Computed values

[r2SCAN+rVV10] hexagonal LuBr2F (space group P6_3/mmc): mean atomic volume = 22.8 Å3/atom